Computed values

Within DFT-r2SCAN, Mg2ScTaO6 (space group R3, rhombohedral) is found to have a magnetic moment of 0.00 μB/atom.
LiTiB3 (space group R-3m) was studied in DFT-r2SCAN, where its magnetic moment equals 0.00 μB/atom.
LiMg14InSeS15 (space group Cm, monoclinic) was studied in DFT-HSE06, where its magnetic moment equals 0.00 μB/atom.
Within DFT-r2SCAN, TiTaN2 (space group R3m, rhombohedral) is found to have a magnetic moment of 0.00 μB/atom.